First-principles data

According to GGA-PBEsol, ZrCoBi (F-43m) has an energy of formation of -0.52 eV per atom.
According to PW91, HfTiCN (P3m1, No. 156) has an energy of formation of -1.30 eV per atom.
At the PET-OMat-S (machine-learned potential) level, trigonal Mg₃Bi₂ shows an energy of formation of -0.18 eV per atom. Experiment gives it a formation enthalpy of -155 kJ/mol (La2O3 type (D5_2), 298 K).
According to r2SCAN meta-GGA, Cd₃Hg₂ZnTe₆ (P3m1, No. 156) has an energy of formation of -0.42 eV per atom.
At the PBE+D3(BJ) level, ordered Mg₀.₅Zn₀.₅O (R-3m, No. 166) shows an energy of formation of -2.07 eV per atom.
According to SevenNet-0 (machine-learned potential), HfCo₂PdSi₄ (Pm, No. 6) has an energy of formation of -0.50 eV per atom.
According to GGA-PBEsol, Sr2HfTiO6 (Pmm2) has an energy of formation of -3.34 eV per atom.
According to GGA-PBEsol, YScIn₂N₄ (Imma, No. 74) (Imma atomic arrangement with 62% mixed pairs) has an energy of formation of -0.86 eV per atom.
At the GGA-PBE level, ordered Sc₀.₆Al₀.₄N (R-3m, No. 166) shows an energy of formation of -1.56 eV per atom.
According to DFT-LDA, TiPt₃Se₄Te₄ (P3m1, No. 156) (remark: doubtful: it includes the strain energy of another functional's geometry) has an energy of formation of -0.39 eV per atom.
At the GGA-PBE level, Si₄GeC₃ (P-43m, No. 215) shows an energy of formation of 0.21 eV per atom.
At the SCAN level, Y₃GaC (Pm-3m, No. 221) (remark: doubtful: it includes the strain energy of another functional's geometry) shows an energy of formation of -0.62 eV per atom.